{"compound": "monoclinic WO2", "space_group": "P21/c", "method": "vdW-DF-cx", "m_spin(W) [μ_B]": 0.00}
{"compound": "W18O49", "space_group": "P2/m", "method": "vdW-DF2", "m_spin(W) [μ_B]": 0.00}
{"compound": "WCl4", "space_group": "C2/m", "method": "r2SCAN", "m_spin(W) [μ_B]": 0.00}
{"compound": "W10O29", "space_group": "P2/m", "method": "revPBE", "m_spin(W) [μ_B]": 0.00}